Simulation summary

Auᵢ in beta-Si₃N₄ (total spin moment of 0 μB in the +1 charge state and 1 μB in the 0 charge state) was studied in r²SCAN (remark: such energies were too low in their lab check), where its vertical emission energy for radiative capture of an electron by the defect in charge state +1 equals 1.52 eV, its E_opt (vertical), electron photoionization to the conduction band from charge 0 equals 3.36 eV, its photon energy of vertical emission on hole capture at charge 0, if radiative equals 1.63 eV and its optical ionization energy (vertical) for hole detrapping from charge +1 equals 3.47 eV.
Within r²SCAN, an O atom (bonded to 3 In; 3.99 Å from the defect) at interstitial H (charge +1; as a hydroxyl; nearest metals In at 2.8 Å, Zn at 2.9 Å, In at 3.0 Å, Zn at 3.0 Å and In at 3.1 Å) in low-density a-InGaZnO₄ (ρ = 5.24 g/cm³) (remark: such values missed their lab check; a learned potential made the glass; includes a lasting rearrangement of the glass) is found to have an electric quadrupole coupling constant C_Q of the O-17 nucleus of 4.19 MHz and an asymmetry parameter η of the electric field gradient tensor of 0.47.
Within DD-r2SCAN, As_O in β-Ga₂O₃ (C2/m) (lowest formation energy configuration for each q) (remark: not checked against measurements) is found to have a lowest principal value of the defect elastic dipole, q = -1, Fermi energy at the valence-band maximum (expansion positive) of 18.0 eV, an intermediate principal component of the defect elastic dipole in charge state -1, Fermi energy at the valence-band maximum, positive for a defect that expands the host of 20.7 eV and a highest elastic dipole principal value for the defect with charge -1, Fermi level at the top of the valence band (expansion positive) of 31.8 eV.
The reaction Mo(NtBu)2(NMe2)2 → C12H29MoN4* + H* (by C-H scission; Mo(NtBu)2(NMe2)2 = bis(tert-butylimido)bis(dimethylamido)molybdenum) on bare molybdenum(110) (A = 1.54 nm² per cell) was studied in r2SCAN+rVV10 (remark: this method missed its lab check on barriers; a lower path may exist), where its activation energy from the adsorbed state equals 0.81 eV and its E_TS relative to the separated reactants equals -4.49 eV.
Within r2SCAN-D4//PBE0-D3(BJ), the gas-phase reaction GaCl2(NMe2) → GaHCl2 + MeN=CH2 (remark: not checked against measurements) is found to have an enthalpy of reaction at 298 K of 133.6 kJ mol⁻¹.
A C atom (bonded to 2 H and C, and to Al of the surface) of intact adsorbed AlEt3 on amorphous Al2O3 with 7.2 F per nm² (coverage 0.90 per nm²) was studied in PBEsol ΔSCF on r2SCAN+rVV10 geometries (remark: its lab check passed, but had no case like this; one small patch, and a learned potential made the glass; the surface is metastable, as it has a lower form; partly dissociated, with a bond stretched by over 18%; a bond of the surface opens), where its C 1s BE (vs. E_vac of the adsorbate-free surface, one-point calibration to experiment) equals 290.43 eV.
Within r2SCAN+rVV10, polar orthorhombic (Pca21) HfO2 with Co on 3.12% of the cation sites and compensating vacancies on 1.56% of the O sites (stress-free, one quasi-random Hf31CoO63 cell) is found to have a mean Z* of Co of 2.29 e, a mean Z* of Hf of 5.18 e and a mean Z* of O of -2.59 e.
Within HSE06 on r2SCAN geometries, the CTB on (111) in cubic As1 B1 (F-43m) (twin related by rotation about the plane normal, not by reflection) (remark: not checked against measurements) is found to have a fault energy per unit area of 14.4 mJ/m².
Within harmonic transition-state theory on optB88-vdW//rev-vdW-DF2, the reaction Me-amd* → CH3NC(CH3)NCH2* + H* on Ni-terminated δ-Ni2Si(100) (axes b < a < c) (Me-amd: N,N'-dimethylacetamidinate) (remark: the same calculation in rev-vdW-DF2 missed its lab check on barriers) is found to have a log10 k_fwd (s⁻¹) at 200 °C of 4.3, a log10 k_fwd (s⁻¹) at 300 °C of 5.8, a log10 k_fwd (s⁻¹) at 400 °C of 6.9 and a common logarithm of the rate constant of the back reaction in s⁻¹ per site, at 300 °C and unit coverages of 6.8.
Within transition-state theory on rev-vdW-DF2//r2SCAN+rVV10, the reaction O-SiMe2(NMe2)* + O3 → O-SiMe(NMe2)(CH2-OOOH)* (oxidant's insertion; following O-H* + SiMe2(NMe2)2 → O-SiMe2(NMe2)* + HNMe2; the grafted Si is bonded to one O of the surface) on α-cristobalite SiO2(101) with 4.9 single silanols per nm² (1.63 nm² cell) (remark: not checked against measurements; an electron probably moves on adsorption; one determinant describes ozone poorly; the surface has already gained unpaired spins) is found to have a log₁₀ of the first-order rate constant for reaction from the adsorbed state, in s⁻¹, at 100 °C of 1.3, a log₁₀ of the first-order rate constant for reaction from the adsorbed state, in s⁻¹, at 200 °C of 3.9, a log₁₀ of the first-order rate constant for reaction from the adsorbed state, in s⁻¹, at 300 °C of 5.6 and a log₁₀ of the first-order rate constant for reaction from the adsorbed state, in s⁻¹, at 400 °C of 6.8.
Within transition-state theory on rev-vdW-DF2//r2SCAN+rVV10, butylsilane adsorbed on bare W(110) (1.13 nm² cell) (remark: this method missed its lab check on desorption) is found to have an Arrhenius parameter E_a of molecular desorption at 250 °C of 3.05 eV, a lg(k_des/s⁻¹), molecular desorption, T = 150 °C of -17.7, a lg(k_des/s⁻¹), molecular desorption, T = 250 °C of -10.7, a lg(k_des/s⁻¹), molecular desorption, T = 350 °C of -6.0 and a lg(k_des/s⁻¹), molecular desorption, T = 450 °C of -2.7.
A Zn atom (bonded to 4 O at 1.94 to 2.02 Å) in amorphous In-Ga-Zn oxide (In:Ga:Zn = 1:1:4) (defect-free, quenched sample 1) was studied in HSE06 on r2SCAN geometries (remark: such values missed their lab check; a learned potential made the glass), where its ⁶⁷Zn quadrupolar coupling constant C_Q equals 23.7 MHz.
Within r2SCAN (VASP), Ge-site N at the (111) ESF in cubic Ge (Fd-3m) (defect charge 0, associated charge carrier included, high-doping limit) (remark: not checked against measurements) is found to have a ΔE_seg (site adjacent to the fault plane, nearest position, negative = segregation favored) of -0.033 eV and a segregation energy at the lowest-energy site near the fault (negative = bound) of -0.050 eV.
Zr on Ta's site in ferroelectric LiTaO3 (R3c) (in the growth that favours it most, with chemical potentials relative to the elements of -9.04 eV for Zr and -8.51 eV for Ta) was studied in r2SCAN with HSE06 band edges (remark: not checked against measurements), where its formation energy (charge +3, Fermi level at VBM) equals -0.71 eV, its formation energy (charge +2, Fermi level at VBM) equals 0.32 eV, its formation energy (charge +1, Fermi level at VBM) equals 1.47 eV, its formation energy (charge -1, Fermi level at VBM) equals 3.15 eV and its E_form (E_F at midgap) equals 0.43 eV.
An O atom (bonded to 1 Ti at 1.95 Å and 2 Hf at 2.13 to 2.17 Å; 1.6 Å from the defect's centre; 1.9 Å into the monoclinic HfO2(010) from the electrode's outer plane) at an O vacancy (2.1 Å into the monoclinic HfO2(010) from the electrode's outer plane) in a stack of m-HfO₂(010) with TiN(001) top and bottom electrodes and 7.5 additional O atoms per nm² was studied in LAK ΔSCF on r2SCAN geometries (remark: atoms' shifts narrowly missed their lab check; one small model of the interface; includes a wider rearrangement of the stack; the shift's zero is unsure by a few tenths of an eV), where its BE(O 1s) − mean BE(O 1s in defect-free monoclinic HfO₂(010), 3–5.5 Å from the metal) equals -0.05 eV.
a shorted capacitor of wurtzite AlN (0001) between VO2-ended SrVO3(001) electrodes (8 cation planes thick, cubic perovskite SrVO3 strained to fit the film, abrupt single-domain model) was studied in PBEsol with a finer k-mesh on r2SCAN+rVV10 geometries (remark: the same calculation in HSE06 missed its lab check; an electrode reconstructed; sensitive to spin), where its E_C − E_F at the interface that the polarisation points away from equals 2.94 eV, its electron barrier height for polarization directed toward the interface equals 1.42 eV, its hole Schottky barrier height with polarization pointing away from the interface equals 1.23 eV and its E_F − E_V at the interface that the polarisation points towards equals 2.75 eV.